DFT results

DD-PBE0 run on TaLaN₂O (#26), calcium-for-lanthanum substitution (8-fold site), sublattice concentration 1/8 finished: computed largest gap near E_F = 1.371 eV, computed gap between the highest occupied and lowest unoccupied levels = 0.000 eV, cell spin magnetic moment = 1 μB, maximum atom-resolved spin moment = 0.204 μB; vs experiment: undoped TaLaN2O (perovskite): optical gap = 2.0 eV (powder, 298 K, diffuse reflectance onset)